DFT results

Formula	System	Theory	Remark	Result
reaction Ru(dmbd)(CO)2* → Ru(CO)2* + dmbd* on Ru(0001)	dmbd: 2,3-dimethylbutadiene	harmonic transition-state theory on rev-vdW-DF2	this method missed its lab check on barriers; an earlier saddle may be higher; only an estimate, as no saddle converged	lg(k_fwd/s⁻¹) at 200 °C 1.3; lg(k_fwd/s⁻¹) at 300 °C 3.6; lg(k_fwd/s⁻¹) at 400 °C 5.2; log10 of the reverse rate constant in s⁻¹ at 300 °C, per site at unit coverages 1.0
TiI4(ads) + AlCl3(ads) → AlCl3I(ads) + TiI3(ads) on Al-terminated γ-TiAl(110)	-	harmonic transition-state theory on rev-vdW-DF2	this method missed its lab check on barriers; an adsorbed state has a lower form, perhaps behind a barrier; DFT didn't follow the whole path	lg(kf/s⁻¹) at 200 °C, site-normalised, unit coverages 10.9; lg(kf/s⁻¹) at 300 °C, site-normalised, unit coverages 11.1; lg(kf/s⁻¹) at 400 °C, site-normalised, unit coverages 11.2
the reaction C2H6* → 2 CH3* on N/Ti-terminated TiN(100)	-	harmonic transition-state theory on optB88-vdW//rev-vdW-DF2	the same calculation in rev-vdW-DF2 missed its lab check on barriers	lg(k_fwd/s⁻¹) at 200 °C -17.2; lg(k_fwd/s⁻¹) at 300 °C -12.1; lg(k_fwd/s⁻¹) at 400 °C -8.5; log10 of the reverse rate constant in s⁻¹ at 300 °C, per site at unit coverages -7.7; log10 of the reaction probability per gas-surface collision at 300 °C -23.7
surface reaction Al(CH3)2(ads) + MoO2Cl2(ads) → Al(CH3)2Cl(ads) + MoO2Cl(ads) on Mo(111)	-	harmonic transition-state theory on r²SCAN+rVV10//rev-vdW-DF2	the same calculation in rev-vdW-DF2 missed its lab check on barriers; a lower minimum lies just before the saddle	lg(kf/s⁻¹) at 200 °C, site-normalised, unit coverages 13.0; lg(kf/s⁻¹) at 300 °C, site-normalised, unit coverages 12.8; lg(kf/s⁻¹) at 400 °C, site-normalised, unit coverages 12.8
the reaction Cu(CH3N(CH3)CH2C(CH3)O)* → Cu* + CH3N(CH3)CH2C(CH3)O* on Al-terminated θ-CuAl2(001)	-	harmonic transition-state theory on optB88-vdW//rev-vdW-DF2	the same calculation in rev-vdW-DF2 missed its lab check on barriers; the saddle has no imaginary mode on a rigid slab	lg(k_fwd/s⁻¹) at 200 °C 9.4; lg(k_fwd/s⁻¹) at 300 °C 10.0; lg(k_fwd/s⁻¹) at 400 °C 10.4
CCCHO(ads) → CCCO(ads) + H(ads) on the Cu(111) surface	-	harmonic transition-state theory on RPBE//rev-vdW-DF2	-	lg(k_fwd/s⁻¹) at 200 °C 3.9; lg(k_fwd/s⁻¹) at 300 °C 5.6; lg(k_fwd/s⁻¹) at 400 °C 6.7; log10 of the reverse rate constant in s⁻¹ at 300 °C, per site at unit coverages 3.7
dissociation step *W(C2H4)F5 → *WF5 + *C2H4 on the (110) facet of W	-	harmonic transition-state theory on optB88-vdW//rev-vdW-DF2	the same calculation in rev-vdW-DF2 missed its lab check on barriers; a bond is so stretched that an adsorbate may be little more than its pieces; the saddle is mainly another motion than the bond's breaking	lg(k_fwd/s⁻¹) at 200 °C 10.8; lg(k_fwd/s⁻¹) at 300 °C 11.1; lg(k_fwd/s⁻¹) at 400 °C 11.3
the reaction AlCl2* → AlCl* + Cl* on Al/Rh-terminated RhAl(110)	-	harmonic transition-state theory on r²SCAN+rVV10//rev-vdW-DF2	the same calculation in rev-vdW-DF2 missed its lab check on barriers	lg(k_fwd/s⁻¹) at 200 °C 11.7; lg(k_fwd/s⁻¹) at 300 °C 11.9; lg(k_fwd/s⁻¹) at 400 °C 12.0; log10 of the reverse rate constant in s⁻¹ at 300 °C, per site at unit coverages 10.4
cyclo[C(CH2CH3)(SiI3)CHCHCHCH](ad) → C2H5C5H4(ad) + SiI3(ad) on NiSi(111) (Ni/Si termination)	-	harmonic transition-state theory on RPBE//rev-vdW-DF2	the saddle is mainly another motion than the bond's breaking; further bonds break past the saddle	lg(k_fwd/s⁻¹) at 200 °C 3.7; lg(k_fwd/s⁻¹) at 300 °C 5.5; lg(k_fwd/s⁻¹) at 400 °C 6.7; log10 of the reverse rate constant in s⁻¹ at 300 °C, per site at unit coverages -7.6; log10 of the reaction probability per gas-surface collision at 300 °C -14.8
the reaction cyclo[CH(SiI2)CHCHCHCH]* → (Cp)* + SiI2* on Si-terminated C49-TiSi2(021) (axes a < c < b)	-	harmonic transition-state theory on optB88-vdW//rev-vdW-DF2	the same calculation in rev-vdW-DF2 missed its lab check on barriers	lg(k_fwd/s⁻¹) at 200 °C 4.0; lg(k_fwd/s⁻¹) at 300 °C 6.0; lg(k_fwd/s⁻¹) at 400 °C 7.4
dissociation of adsorbed SiH3CH3 into SiH2CH3* and H* on Si-terminated NbSi2(10-12)	-	harmonic transition-state theory on rev-vdW-DF2	this method missed its lab check on barriers	lg(k_fwd/s⁻¹) at 200 °C 13.0; lg(k_fwd/s⁻¹) at 300 °C 13.1; lg(k_fwd/s⁻¹) at 400 °C 13.1; log10 of the reverse rate constant in s⁻¹ at 300 °C, per site at unit coverages 7.0; log10 of the reaction probability per gas-surface collision at 300 °C 0.0
formation of PH* and H* from PH2* on the Mo/N-terminated β-Mo2N(001) slab	-	harmonic transition-state theory on rev-vdW-DF2	this method missed its lab check on barriers; the saddle is mainly another motion than the bond's breaking	lg(k_fwd/s⁻¹) at 200 °C 12.6; lg(k_fwd/s⁻¹) at 300 °C 12.7; lg(k_fwd/s⁻¹) at 400 °C 12.7